First-principles data

## MgCd2Te3 [Cm], Imm2 order
HSE06 results
energy difference ΔE with respect to the Cc ordered configuration: -0.030 meV/atom

## La3RuSi [Pm-3m]
SOGGA results
E_f: -0.1 eV atom⁻¹